First-principles data

With the study of a defect (r2SCAN, against HSE06's band edges), we obtain for Pb on Ti's site in BaTi6O13 (space group P-1) a defect's formation energy in mid-gap, under the growth that favours it of 1.78 eV.